Simulation summary

Calculations on ordered In0.5Al1.5O3 (R32, No. 155) (R3 configuration, 38% heteroatomic pairs) with PBE yield a hole effective mass (harmonic mean over directions) of 1.808 m0.

Calculations on LaScB2O6 (R-3) (-0.75% uniaxial strain along [11-20]) with vdW-DF-C09 (remark: doubtful) yield a hole effective mass (harmonic mean over directions) of 1.775 m0.

With PBE, we obtain for Al2CS (R3m) (-1.2% biaxial strain in the (0001) plane) (remark: doubtful) a hole effective mass (harmonic mean over directions) of 0.495 m0.

Calculations on MnMgCl2Br2 (C2/m) with rVV10 (remark: doubtful) yield a hole effective mass (harmonic mean over directions) of 1.121 m0.